ordered Hg₀.₅Cd₀.₅SiAs₂ (110) surface [I-4, #82] | r2SCAN | E_surf: 0.58 J/m^2
CsRbLuGaO4 [I-4] | r2SCANh | calculated band gap: 4.64 eV